Simulation summary

MnP-type platinum monogermanide (Pnma), +2.4% shear strain between [001] and [100]
functional: GGA-PBE
mean NN distance: 2.511 angstrom
shortest Pt–X distance (X in the first shell): 2.488 angstrom
longest Pt–X distance (X = first-shell neighbor): 3.038 angstrom

CdGeSe2 (P4mm), on the lattice of CdSnSe2
functional: r²SCAN+rVV10
mean NN distance: 2.723 angstrom
average Ge-site bond length (4 nearest neighbors): 2.810 angstrom

Ba2Ti2Fe2As4O (I4/mmm), +3.6% biaxial strain in the (001) plane, other dimensions held
functional: GGA-PBE
remark: doubtful
mean NN distance: 2.565 angstrom
shortest O–X distance (X in the first shell): 2.090 angstrom
longest O–X distance (X = first-shell neighbor): 2.090 angstrom

BaSrCa2Ti4O12 (I4/mmm), +3% biaxial strain in the (001) plane, other dimensions held
functional: GGA-PBE
mean NN distance: 2.139 angstrom
shortest Ti–X distance (X in the first shell): 1.920 angstrom
longest Ti–X distance (X = first-shell neighbor): 2.026 angstrom

In3Al2As2Sb3 (Imm2), +1.5% shear strain between [010] and [100]
functional: GGA-PBE
mean NN distance: 2.686 angstrom
shortest As–X distance (X in the first shell): 2.567 angstrom
longest As–X distance (X = first-shell neighbor): 2.709 angstrom

Rb3Bi (P63/mmc), on the lattice of Cs3Bi
functional: r²SCAN
mean NN distance: 3.825 angstrom
average Rb-site bond length (12 nearest neighbors): 4.320 angstrom

Au2BrI (Amm2), on the lattice of Au2ClI
functional: PBE+D3(BJ)
mean NN distance: 2.600 angstrom
average Br-site bond length (2 nearest neighbors): 2.565 angstrom

wurtzite zinc selenide, +3% biaxial strain in the (0001) plane, other dimensions held
functional: GGA-PBE
mean NN distance: 2.517 angstrom
shortest Zn–X distance (X in the first shell): 2.517 angstrom
longest Zn–X distance (X = first-shell neighbor): 2.540 angstrom

Hf2TiSiO8 (I-4m2), +1.2% shear strain between [110] and [001]
functional: GGA-PBEsol
mean NN distance: 1.779 angstrom
shortest Hf–X distance (X in the first shell): 2.063 angstrom
longest Hf–X distance (X = first-shell neighbor): 2.336 angstrom

SiGe2N4 (I-42d), -1.5% biaxial strain in the (001) plane, other dimensions held
functional: GGA-PBEsol
mean NN distance: 1.759 angstrom
shortest N–X distance (X in the first shell): 1.730 angstrom
longest N–X distance (X = first-shell neighbor): 1.832 angstrom

TaWTiN3 (Cm), +1% uniaxial strain along [010], other dimensions held
functional: GGA-PBE
mean NN distance: 2.169 angstrom
shortest Ta–X distance (X in the first shell): 2.174 angstrom
longest Ta–X distance (X = first-shell neighbor): 2.225 angstrom

WTeSe, nanosheet, on the lattice of WTeS
functional: GGA-PBEsol
mean NN distance: 2.571 angstrom
vertical height h between the lowest and highest atoms: 3.840 angstrom
average Se-site bond length (3 nearest neighbors): 2.514 angstrom

PbSi5N8 (I-4), on the lattice of GeSi5N8
functional: GGA-PBE
mean NN distance: 1.728 angstrom
average Pb-site bond length (4 nearest neighbors): 2.016 angstrom

cubic perovskite barium titanate, +2% uniaxial strain along [001], other dimensions held
functional: GGA-PBE
mean NN distance: 2.188 angstrom
shortest O–X distance (X in the first shell): 2.014 angstrom
longest O–X distance (X = first-shell neighbor): 2.054 angstrom

orthorhombic tin selenide (Pnma), -2.4% biaxial strain in the (100) plane, other dimensions held
functional: rev-vdW-DF2
mean NN distance: 2.782 angstrom
shortest Sn–X distance (X in the first shell): 2.782 angstrom
longest Sn–X distance (X = first-shell neighbor): 2.811 angstrom

calcium stannate (Pm-3m), on the lattice of PbSnO3
functional: GGA-PBEsol
mean NN distance: 2.206 angstrom
average Ca-site bond length (12 nearest neighbors): 2.882 angstrom

MnFe2Pt9 (P4/mmm), on the lattice of MnFe2Ni9
functional: GGA-PBE
mean NN distance: 2.508 angstrom
average Pt-site bond length (12 nearest neighbors): 2.511 angstrom

ZrTi3O8 (P-4m2), -3.6% biaxial strain in the (110) plane, other dimensions held
functional: r²SCAN
mean NN distance: 1.924 angstrom
shortest Ti–X distance (X in the first shell): 1.911 angstrom
longest Ti–X distance (X = first-shell neighbor): 1.950 angstrom

TiNbAl2 (Fm-3m), on the lattice of TiNbRu2
functional: GGA-PBEsol
mean NN distance: 2.679 angstrom
average Al-site bond length (8 nearest neighbors): 2.679 angstrom

MoW3Se6Te2, nanosheet, +2% uniaxial strain in its plane, at right angles to a shortest lattice vector, other dimensions held
functional: GGA-PBEsol
mean NN distance: 2.553 angstrom
vertical height h between the lowest and highest atoms: 3.540 angstrom
shortest W–X distance (X in the first shell): 2.520 angstrom
longest W–X distance (X = first-shell neighbor): 2.724 angstrom

Cs2O6IBr (Cm), -3% biaxial strain in the (001) plane, other dimensions held
functional: GGA-PBEsol
mean NN distance: 2.023 angstrom
shortest O–X distance (X in the first shell): 1.678 angstrom
longest O–X distance (X = first-shell neighbor): 1.837 angstrom

InSbPAs (Pmm2), on the lattice of InGaPAs
functional: GGA-PBEsol
mean NN distance: 2.455 angstrom
average Sb-site bond length (4 nearest neighbors): 2.532 angstrom

zinc metastannate (C2/m), +4.5% uniaxial strain along [001], other dimensions held
functional: GGA-PBE
mean NN distance: 2.018 angstrom
shortest O–X distance (X in the first shell): 1.945 angstrom
longest O–X distance (X = first-shell neighbor): 2.239 angstrom

MoSi3C4 (P3m1), +3% shear strain between [11-20] and [1-100]
functional: GGA-PBEsol
mean NN distance: 1.894 angstrom
shortest Si–X distance (X in the first shell): 1.874 angstrom
longest Si–X distance (X = first-shell neighbor): 1.918 angstrom